[DFT (PBEsol)] CsKSe (P4/nmm, tetragonal): E_form = -1.1 eV/atom